Computed values

HSE06 on r²SCAN geometries predicts that an O atom (bonded to 4 In; 2.61 Å from the defect) at an O vacancy holding one H (charge -1; as H on metal; the missing O was bonded to 3 In and 1 Ga; nearest metals In at 1.8 Å, In at 2.4 Å, Ga at 2.6 Å, In at 3.5 Å and In at 3.6 Å) in amorphous In-Ga-Zn oxide (In:Ga:Zn = 2:1:1) (remark: such values missed their lab check; a learned potential made the glass; it may ionize in a larger cell; metals trap two of the electrons, and in HSE06 such forms are almost never as stable as charge +1; includes a lasting rearrangement of the glass) has a quadrupole coupling C_Q of ¹⁷O of 2.98 MHz.
LAK on r²SCAN geometries gives an O atom (bonded to 3 Ga; 3.63 Å from the defect) at an O vacancy (charge 0; the missing O was bonded to 3 Ga; nearest metals Ga at 1.5 Å, Ga at 1.9 Å, Ga at 2.5 Å, Ga at 3.1 Å and Ga at 3.5 Å) in amorphous Ga-Zn-O with Ga:Zn = 5:1 (remark: such values missed their lab check; a learned potential made the glass) a quadrupole coupling C_Q of ¹⁷O of 4.93 MHz.
r²SCAN predicts that an O atom (bonded to 1 In, 1 Ga and 1 Zn; 3.29 Å from the defect) at an O vacancy (charge +2; the missing O was bonded to 1 Ga and 2 Zn; nearest metals Zn at 1.9 Å, Zn at 2.1 Å, Ga at 2.6 Å, Ga at 3.1 Å and Zn at 3.2 Å) in amorphous phase of In-Ga-Zn-O with 1:1:2 cation stoichiometry (remark: such values missed their lab check; a learned potential made the glass) has a quadrupole coupling C_Q of ¹⁷O of 6.05 MHz and a field-gradient asymmetry η of 0.13.
r²SCAN gives an O atom (bonded to 4 In; 3.40 Å from the defect) at an O vacancy (charge 0; the missing O was bonded to 3 In; nearest metals In at 1.8 Å, In at 1.8 Å, In at 2.5 Å, In at 3.4 Å and In at 3.7 Å) in In2O3 in the amorphous state (remark: such values missed their lab check; a learned potential made the glass) a quadrupole coupling C_Q of ¹⁷O of 3.22 MHz and a field-gradient asymmetry η of 0.22.
LAK on r²SCAN geometries predicts that an O atom (bonded to 2 In and 1 Ga at 1.82 to 2.28 Å) in amorphous In-Ga-O with In:Ga = 3:1 (melt-quench model no. 3, without defects) (remark: such values missed their lab check; a learned potential made the glass) has a quadrupole coupling C_Q of ¹⁷O of 1.48 MHz.
HSE06 on r²SCAN geometries predicts that an O atom (bonded to 4 In; 3.55 Å from the defect) at an O vacancy holding one H (charge -1; as H on metal; the missing O was bonded to 2 In and 1 Zn; nearest metals In at 1.6 Å, In at 1.8 Å, Zn at 2.2 Å, Zn at 2.6 Å and In at 3.4 Å) in a-InGaZnO4 at a low density of 5.24 g/cm³ (remark: such values missed their lab check; a learned potential made the glass; metals trap two of the electrons, and in HSE06 such forms are almost never as stable as charge +1) has a quadrupole coupling C_Q of ¹⁷O of 2.64 MHz.
HSE06 on r²SCAN geometries gives an O atom (bonded to 2 In, 1 Ga and 1 Zn; 2.60 Å from the defect) at an O vacancy holding one H (charge -1; as H on metal; the missing O was bonded to 3 In and 1 Ga; nearest metals Ga at 1.6 Å, In at 1.7 Å, In at 2.3 Å, In at 2.5 Å and Ga at 3.7 Å) in amorphous phase of In-Ga-Zn-O with 3:2:1 cation stoichiometry (remark: such values missed their lab check; a learned potential made the glass; it may ionize in a larger cell; metals trap two of the electrons, and in HSE06 such forms are almost never as stable as charge +1) a quadrupole coupling C_Q of ¹⁷O of -3.49 MHz.
LAK on r²SCAN geometries predicts that an O atom (bonded to 2 In and 2 Zn at 2.01 to 2.17 Å) in amorphous phase of In-Ga-Zn-O with 1:1:4 cation stoichiometry (melt-quench model no. 3, without defects) (remark: such values missed their lab check; a learned potential made the glass) has a quadrupole coupling C_Q of ¹⁷O of -3.33 MHz.
LAK on r²SCAN geometries predicts that an O atom (bonded to 1 In and 3 Zn; 3.62 Å from the defect) at an O vacancy holding two H (charge +2; as one H on metal and a hydroxyl; the missing O was bonded to 3 In; nearest metals In at 2.0 Å, In at 2.3 Å, In at 2.6 Å, In at 2.9 Å and In at 3.3 Å) in amorphous phase of In-Ga-Zn-O with 5:1:6 cation stoichiometry (remark: such values missed their lab check; a learned potential made the glass) has a quadrupole coupling C_Q of ¹⁷O of 1.47 MHz.
HSE06 on r²SCAN geometries predicts that an O atom (bonded to 1 In and 2 Ga; 3.47 Å from the defect) at interstitial H (charge +1; as a hydroxyl; nearest metals Ga at 2.5 Å, Ga at 2.6 Å, In at 2.7 Å, In at 3.0 Å and In at 3.0 Å) in amorphous In-Ga-O with In:Ga = 1:1 (remark: such values missed their lab check; a learned potential made the glass) has a quadrupole coupling C_Q of ¹⁷O of 6.70 MHz.
HSE06 on r²SCAN geometries gives an O atom (bonded to 4 Zn at 1.91 to 1.98 Å) in amorphous In-Zn-O with In:Zn = 1:5 (melt-quench model no. 2, without defects) (remark: such values missed their lab check; a learned potential made the glass; the sign means little, as η is near 1) a quadrupole coupling C_Q of ¹⁷O of -1.86 MHz.
HSE06 on r²SCAN geometries gives an O atom (bonded to 4 In; 3.10 Å from the defect) at an O vacancy holding one H (charge -1; as H on metal; the missing O was bonded to 3 In and 1 Zn; nearest metals In at 1.7 Å, In at 2.1 Å, In at 2.5 Å, In at 2.7 Å and Zn at 3.7 Å) in amorphous phase of In-Ga-Zn-O with 3:1:2 cation stoichiometry (remark: such values missed their lab check; a learned potential made the glass; it may ionize in a larger cell; metals trap two of the electrons, and in HSE06 such forms are almost never as stable as charge +1) a quadrupole coupling C_Q of ¹⁷O of -1.61 MHz.
r²SCAN predicts that an O atom (bonded to 4 In; 3.32 Å from the defect) at an O vacancy holding one H (charge -1; as H on metal; the missing O was bonded to 2 In and 1 Ga; nearest metals In at 1.8 Å, In at 2.2 Å, Ga at 2.9 Å, Ga at 3.2 Å and Ga at 3.2 Å) in amorphous In-Ga-O with In:Ga = 2:1 (remark: such values missed their lab check; a learned potential made the glass; it may ionize in a larger cell; metals trap two of the electrons, and in HSE06 such forms are almost never as stable as charge +1) has a quadrupole coupling C_Q of ¹⁷O of -2.02 MHz and a field-gradient asymmetry η of 0.26.
r²SCAN predicts that an O atom (bonded to 3 Ga at 1.84 to 1.98 Å) in Ga2O3 in the amorphous state (melt-quench model no. 2, without defects) (remark: such values missed their lab check; a learned potential made the glass) has a quadrupole coupling C_Q of ¹⁷O of 5.11 MHz and a field-gradient asymmetry η of 0.38.
LAK on r²SCAN geometries gives an O atom (bonded to 2 In and 2 Zn; 2.97 Å from the defect) at interstitial H (charge +1; as a hydroxyl; nearest metals Zn at 2.4 Å, Zn at 2.5 Å, Zn at 2.6 Å, In at 2.8 Å and In at 3.6 Å) in amorphous phase of In-Ga-Zn-O with 4:2:3 cation stoichiometry (remark: such values missed their lab check; a learned potential made the glass; includes a lasting rearrangement of the glass; the sign means little, as η is near 1) a quadrupole coupling C_Q of ¹⁷O of 2.16 MHz.
HSE06 on r²SCAN geometries predicts that an O atom (bonded to 1 In and 2 Ga; 3.36 Å from the defect) at interstitial H (charge +1; as a hydroxyl; nearest metals Ga at 2.5 Å, Ga at 2.6 Å, In at 2.7 Å, Ga at 2.7 Å and In at 2.9 Å) in amorphous In-Ga-O with In:Ga = 1:2 (remark: such values missed their lab check; a learned potential made the glass; includes a lasting rearrangement of the glass) has a quadrupole coupling C_Q of ¹⁷O of 5.48 MHz.